Crystal  Symmetry  System  Theory  Remark  Result
InP  F-43m  in shear on (001) along [100], other stresses relaxed  r²SCAN  on a k-mesh that may miss the band edges  computed band gap (at 17.5% shear strain) 0.00 eV; computed band gap (at 21% shear strain) 0.00 eV; computed band gap (at 24.5% shear strain) 0.00 eV; computed band gap (at 28% shear strain) 0.00 eV; computed band gap (at 29.8% shear strain) 0.00 eV
CH2C(ads) on NiSi(111) with Ni/Si termination  -  -  rev-vdW-DF2  -  shortest bond from adsorbate C to surface Si 1.86 Å; shortest bond from adsorbate C to surface Ni 2.14 Å; C-C bond length within the adsorbate 1.52 Å; C-H bond length within the adsorbate 1.10 Å
CH3C(CH2)NCCH* dissociation to CH3C(CH)NCCH* + H* on the CoSi(100) surface exposing both Co and Si  -  -  rev-vdW-DF2  not checked against measurements  reaction energy (each species adsorbed separately) 0.15 eV
m-HfO2(001) surface hydroxylated with 7.6 bridge-bonded OH per nm²  -  reaction O-H* + ZrCp(NMe2)3 → O-Zr(C5H5)(NMe2)2* + HNMe2 (first ligand exchange), 1.06 nm² slab cell  transition-state theory on ωB97M-V//r²SCAN+rVV10  r2SCAN+rVV10 missed its lab check on barriers; a lower path may exist; crowded by its periodic images  log10 of the rate constant of crossing the barrier in s⁻¹ (from the adsorbed state, 100 °C) 10.6; log10 of the rate constant of crossing the barrier in s⁻¹ (from the adsorbed state, 200 °C) 11.2; log10 of the rate constant of crossing the barrier in s⁻¹ (from the adsorbed state, 300 °C) 11.5; log10 of the rate constant of crossing the barrier in s⁻¹ (from the adsorbed state, 400 °C) 11.8
In-Ga-Zn oxide (amorphous, 1:2:1 metal atomic ratio)  -  Ga atom (neighbours O at 1.85, 1.86 and 1.92 Å; nearest metal Zn at 2.85 Å; 1.82 Å from the defect) with the most spin in its sphere at an O vacancy (charge +1; the missing O was bonded to 2 Ga and 1 Zn; nearest metals Zn at 1.8 Å, Ga at 1.8 Å, Ga at 2.9 Å, Ga at 3.2 Å and Ga at 3.2 Å)  r²SCAN  a learned potential made the glass; this form is never the stable one in HSE06  net s spin on the atom (in its PAW sphere) 0.114 electrons; net p spin on the atom (in its PAW sphere) 0.121 electrons; net d spin on the atom (in its PAW sphere) 0.006 electrons
SiClI3* on Si-terminated t-MoSi2(112)  -  -  detailed balance with unit sticking on r²SCAN+rVV10//rev-vdW-DF2  the same calculation in rev-vdW-DF2 missed its lab check on binding energies; an adsorbate has partly split  log10 of the desorption rate constant in s⁻¹ (200 °C) -3.0; log10 of the desorption rate constant in s⁻¹ (300 °C) 0.3; log10 of the desorption rate constant in s⁻¹ (400 °C) 2.6
GaN(10-10), with one NH2 on each top Ga and one H on each top N  -  band of the bend of NH bonded to three Ga (12 modes per cell), 1.0 nm² cell  rev-vdW-DF2  -  harmonic wavenumber (intensity-weighted mean) 993 cm-1
Bi_Te defect in a free-standing 2H-MoTe2 monolayer  -  -  rev-vdW-DF2  a lower bound, as the guest's own compounds aren't counted; not checked against measurements  formation energy when neutral (Mo-rich, with Bi from solid Bi) 1.19 eV; formation energy when neutral (Te-rich, with Bi from solid Bi) 1.45 eV